First-principles data

Task: estimate the r²SCAN result for MnIr2Se4 (P2/m).
Answer: crystal density 9.47 g/cm^3, signed distance to the hull of all other phases (positive above) 187 meV per atom and cohesive energy 4.29 eV/atom

Q: What does r²SCAN give for Sc4Os7Ge6 (Im-3m)?
A: The crystal density is 12.03 g/cm^3, the signed distance to the hull of all other phases (positive above) is 29 meV per atom, the cohesive energy is 6.14 eV/atom and the total density of states (TDOS) at E_F is 0.87 per eV per atom.

Q: What does LDA give for YCuZn12 (Fm-3c)?
A: The crystal density is 7.84 g/cm^3, the signed distance to the hull of all other phases (positive above) is -3 meV per atom and the total density of states (TDOS) at E_F is 0.14 per eV per atom.

Q: What does r²SCAN give for BeSiP2 (Pna21)?
A: The crystal density is 2.46 g/cm^3, the signed distance to the hull of all other phases (positive above) is 13 meV per atom and the cohesive energy is 4.25 eV/atom.

Q: What does r²SCAN+rVV10 give for HgGa2GeAs4 (I-42m)?
A: The crystal density is 6.24 g/cm^3 and the cohesive energy is 3.09 eV/atom.

Q: What does r²SCAN give for Ti4Be5Si3 (Amm2)?
A: The crystal density is 3.79 g/cm^3, the signed distance to the hull of all other phases (positive above) is 41 meV per atom, the cohesive energy is 4.81 eV/atom and the total density of states (TDOS) at E_F is 0.45 per eV per atom.

Task: estimate the r²SCAN result for OsGaAl (Fdd2).
Answer: crystal density 11.42 g/cm^3, signed distance to the hull of all other phases (positive above) 22 meV per atom and cohesive energy 5.25 eV/atom

Task: estimate the r²SCAN+rVV10 result for Ta2W3Ge2Si8 (C2).
Answer: crystal density 10.12 g/cm^3, signed distance to the hull of all other phases (positive above) 125 meV per atom, cohesive energy 6.14 eV/atom and total density of states (TDOS) at E_F 0.26 per eV per atom

Q: What does r²SCAN+rVV10 give for InAl2Sb3 (Cmc2_1)?
A: The crystal density is 4.80 g/cm^3, the signed distance to the hull of all other phases (positive above) is 7 meV per atom and the cohesive energy is 3.31 eV/atom.

Q: What does r²SCAN+rVV10 give for Sr2NbO4 (I4/mmm)?
A: The crystal density is 5.44 g/cm^3, the signed distance to the hull of all other phases (positive above) is 22 meV per atom, the cohesive energy is 6.25 eV/atom and the total density of states (TDOS) at E_F is 0.23 per eV per atom.

Task: estimate the r²SCAN+rVV10 result for BeIrSbTe2 (Pca2_1).
Answer: crystal density 8.74 g/cm^3, signed distance to the hull of all other phases (positive above) 76 meV per atom and cohesive energy 4.26 eV/atom

Task: estimate the r²SCAN+U result for Tl3CuO2 (P41212).
Answer: crystal density 8.45 g/cm^3

Task: estimate the r²SCAN result for MnBe2B2 (C2/m).
Answer: crystal density 3.62 g/cm^3, signed distance to the hull of all other phases (positive above) 238 meV per atom, cohesive energy 4.64 eV/atom and total density of states (TDOS) at E_F 0.29 per eV per atom

In experiments on Li2SiS3 (Cmc21), the density is 1.97 g/cm³ (equilibrium orthorhombic, calculated from lattice parameters).
Task: estimate the r²SCAN result for Li2SiS3 (Cmc21).
Answer: crystal density 1.95 g/cm^3, signed distance to the hull of all other phases (positive above) -9 meV per atom and cohesive energy 3.99 eV/atom

Task: estimate the r²SCAN result for Mg13GaO12 (P4/nmm) (no spin).
Answer: crystal density 3.65 g/cm^3, cohesive energy 4.99 eV/atom and total density of states (TDOS) at E_F 0.041 per eV per atom

Task: estimate the GGA-PBEsol result for V4NiB4 (Immm).
Answer: crystal density 6.21 g/cm^3, signed distance to the hull of all other phases (positive above) 58 meV per atom and total density of states (TDOS) at E_F 0.68 per eV per atom